- Hf1 O48 Pb8 Ti15 [Cm, #8]: B3LYP calculated E_gap with SO coupling 2.49 eV, volumetric mass density 6.18 g/cm³, energy above the convex hull of competing phases 60 meV atom⁻¹
- Mg16 Nb31 O96 V1 [P1, #1]: HSE06 calculated E_gap with SO coupling 4.18 eV
- C1 Cd8 Cu16 S8 Se24 Si7 [Cm, #8]: r2SCANh calculated E_gap with SO coupling 1.43 eV, volumetric mass density 5.24 g/cm³, energy above the convex hull of competing phases 48 meV atom⁻¹
- C16 Hf7 N32 Sn1 [C2, #5]: r2SCANh calculated E_gap with SO coupling 3.56 eV, volumetric mass density 3.72 g/cm³, energy above the convex hull of competing phases 46 meV atom⁻¹
- Ba15 Cd1 Hf4 O48 Ti12 [Cm, #8]: HSE06 calculated E_gap with SO coupling 4.09 eV, volumetric mass density 6.62 g/cm³, energy above the convex hull of competing phases 16 meV atom⁻¹
- Cd1 Ge16 O48 Zn15 [R3, #146]: r2SCANh calculated E_gap with SO coupling 4.18 eV, volumetric mass density 6.36 g/cm³, energy above the convex hull of competing phases 21 meV atom⁻¹
- Ca2 O8 Pt3 [R3̄m, #166], gap: HSE06, wavelength: 589, thickness: 500: HSE06 (with r2SCAN's spin-orbit coupling added) calculated E_gap with SO coupling 2.97 eV, calculated difference between the minimum direct and fundamental band gaps including spin–orbit coupling 0.16 eV
- Ag8 Ga7 O16 Y1 [P1, #1]: r2SCANh calculated E_gap with SO coupling 1.50 eV, volumetric mass density 6.30 g/cm³, energy above the convex hull of competing phases 104 meV atom⁻¹
- Ca1 Hg3 Mg8 Se12 [P1, #1]: HSEsol calculated E_gap with SO coupling 2.27 eV, volumetric mass density 4.56 g/cm³, energy above the convex hull of competing phases 58 meV atom⁻¹
- Ba15CdTi24O64 [Cm]: HSE06 calculated E_gap with SO coupling 4.26 eV
- Hf7SiO16 [Pc]: HSE06 calculated E_gap with SO coupling 6.23 eV
- Bi1 In15 Se16 Te8 [Cm, #8]: HSEsol calculated E_gap with SO coupling 1.72 eV, volumetric mass density 5.08 g/cm³, energy above the convex hull of competing phases 32 meV atom⁻¹
- Mg1 O28 Ta8 Zn7 [C2, #5]: r2SCANh calculated E_gap with SO coupling 4.85 eV, volumetric mass density 7.03 g/cm³, energy above the convex hull of competing phases 91 meV atom⁻¹
- Bi1 In7 Mg8 S4 Se16 [P3m1, #156]: HSE06+D3 calculated E_gap with SO coupling 1.23 eV, volumetric mass density 4.97 g/cm³, energy above the convex hull of competing phases 78 meV atom⁻¹
- O12 Te1 W3 [P1, #1]: HSE06 calculated E_gap with SO coupling 3.41 eV
- Ti15Sn8SiO48 [C2]: r2SCANh calculated E_gap with SO coupling 3.33 eV, volumetric mass density 5.39 g/cm³, energy above the convex hull of competing phases 59 meV atom⁻¹